Calculated properties

We ran r²SCAN+rVV10 on Co₂MnSi(110) on a Sr₂Ta₂O₇(010) substrate (remark: this method failed a lab check: work of separation) and found that its work of separation is 0.841 J m⁻².
When the LiF(100)/ZnAs₂(100) heterojunction is calculated with r²SCAN+rVV10 with HSE06 band edges, the E_v(LiF) - E_v(ZnAs₂) is -5.41 eV and the E_c(LiF) - E_c(ZnAs₂) is 5.56 eV.
We ran DFT (r2SCAN) on Ni₉Ge₂Si (P-3m1) and found that its calculated VBM–CBM gap is 0.00 eV.
When GdAlO₃(001) on a NdGaO₃(100) substrate is calculated with r²SCAN+rVV10, the work of separation is 3.82 J m⁻², the d_min (film–substrate) is 1.86 Å and the interface dipole potential step ΔV is -0.00379 eV.
When a film of CoGa on InAlAs₂(110) is calculated with r²SCAN with HSE06 band edges (remark: this method failed a lab check: a barrier's change between two contacts on one III–V crystal; this method failed a lab check: a barrier's change between two nitrides or other such compounds on Si or Ge), the n-SBH is 0.488 eV and the p-SBH is 0.872 eV.
We ran DFT (r2SCAN) on the TaSi₃–a-ZrO₂ interface (remark: a learned potential made the glass) and found that its work function of the separated electrode is 4.65 eV and its unrelaxed work of separation is 1.89 J m⁻².
When Xe(100) on an InGaAs₂(100) [zincblende (110)] substrate is calculated with r²SCAN+rVV10, the work of separation is 0.131 J m⁻², the d_min (film–substrate) is 3.95 Å and the interface dipole potential step ΔV is -0.179 eV.
When LaLuO₃(001) on a CuAlSe₂(101) substrate is calculated with r²SCAN+rVV10, the work of separation is 1.59 J m⁻², the d_min (film–substrate) is 1.73 Å and the interface dipole potential step ΔV is -2.07 eV.
When NiSi2 (Fm-3m) is calculated with r²SCAN+rVV10, the r2SCAN+rVV10 work of adhesion W_ad with Al(111) is 1.94 J m⁻², the r2SCAN+rVV10 interfacial energy with Al(111) is 0.51 J m⁻² and the wetting ratio W_ad/2γ with Al(111) (r²SCAN+rVV10) is 0.89.
We ran G0W0 with spin-orbit coupling on Y₂(O₂)₃ (R-3c) and found that its calculated VBM–CBM gap is 6.40 eV.
We ran r²SCAN+rVV10 on Sc₃InN(100) on a KCl(100) substrate and found that its d_min (film–substrate) is 2.79 Å and its interface dipole potential step ΔV is 2.29 eV.
We ran hybrid DFT (HSE06) on the aluminum tungsten oxide AlWO₄ (C2/m) and found that its calculated VBM–CBM gap is 2.34 eV.
When α-W(110) on a TeO₂(101) substrate is calculated with r²SCAN+rVV10 (remark: this method failed a lab check: work of separation), the work of separation is 3.32 J m⁻².
When Al(100) on a HfB₂(11-20) substrate, lattice match 4 is calculated with r²SCAN+rVV10, the work of separation is 3.32 J m⁻², the d_min (film–substrate) is 2.23 Å and the work function of Al minus that of HfB₂ is -0.211 eV.
When a film of NbSi₂ on InAlAs₂(110) is calculated with r²SCAN with HSE06 band edges (remark: this method failed a lab check: a barrier's change between two contacts on one III–V crystal; this method failed a lab check: a barrier's change between two nitrides or other such compounds on Si or Ge), the n-SBH is 0.520 eV and the p-SBH is 0.840 eV.
We ran HSE06 with spin–orbit coupling on the In₀.₃₁₂₅Ga₀.₆₈₇₅As₀.₄₃₇₅P₀.₅₆₂₅–In₀.₅Al₀.₃₇₅Ga₀.₁₂₅P heterointerface, coherently strained to (001)-oriented GaAs and found that its E_c(In₀.₅Al₀.₃₇₅Ga₀.₁₂₅P) - E_c(In₀.₃₁₂₅Ga₀.₆₈₇₅As₀.₄₃₇₅P₀.₅₆₂₅) is 0.210 eV, its E_v(In₀.₃₁₂₅Ga₀.₆₈₇₅As₀.₄₃₇₅P₀.₅₆₂₅) - E_v(In₀.₅Al₀.₃₇₅Ga₀.₁₂₅P) is 0.448 eV, its calculated band gap of In₀.₃₁₂₅Ga₀.₆₈₇₅As₀.₄₃₇₅P₀.₅₆₂₅ is 1.54 eV and its calculated band gap of In₀.₅Al₀.₃₇₅Ga₀.₁₂₅P is 2.20 eV.
When VN(100) on a ScTe(10-11) substrate is calculated with r²SCAN+rVV10, the work of separation is 1.72 J m⁻², the d_min (film–substrate) is 2.10 Å and the work function of VN minus that of ScTe is 0.144 eV.
When PbTiO3/NaSbO3 on LSAT(001) is calculated with a dielectric-dependent hybrid with spin–orbit coupling (remark: this method failed a lab check: barrier for electrons), the E_c(NaSbO₃) - E_c(PbTiO₃) is -0.871 eV.
We ran HSE06 with spin–orbit coupling on Ge/Si0.6875Ge0.1875Sn0.125 on Si0.1875Ge0.8125(001) and found that its E_c(Si₀.₆₈₇₅Ge₀.₁₈₇₅Sn₀.₁₂₅) - E_c(Ge) is -0.297 eV, its E_v(Ge) - E_v(Si₀.₆₈₇₅Ge₀.₁₈₇₅Sn₀.₁₂₅) is 0.395 eV, its calculated band gap of Ge is 0.710 eV and its calculated band gap of Si₀.₆₈₇₅Ge₀.₁₈₇₅Sn₀.₁₂₅ is 0.808 eV.
We ran r²SCAN+rVV10 with HSE06 band edges on monolayer TiNBr stacked on monolayer HgI₂ (remark: this method failed a lab check: barrier for holes) and found that its E_v(HgI₂) - E_v(TiNBr) is 0.470 eV.
When Pnma Cr3C2(001) on Fd-3m C(110), fit 2 is calculated with r²SCAN+rVV10 with HSE06 band edges (remark: this method failed a lab check: a barrier's change between two metals on one substrate), the n-SBH is 4.29 eV and the p-SBH is 1.01 eV.
We ran DFT (r2SCAN) on the titanium tantalum carbide TiTaC₂ (R-3m) and found that its energy liberated by reaction with solid Al is 0.13 eV per Al atom and its weight gain in the first step of aluminum uptake is 15.4 %.
We ran r²SCAN+rVV10 on Fd-3m La2Hf2O7(110) on I4/mmm Ba2ZrS4(110) and found that its work of separation is 0.870 J m⁻², its d_min (film–substrate) is 1.96 Å and its interface dipole potential step ΔV is -0.911 eV.
We ran DFT (r2SCAN) on PrHS (P6₃/mmc) and found that its compression modulus is 87 GPa.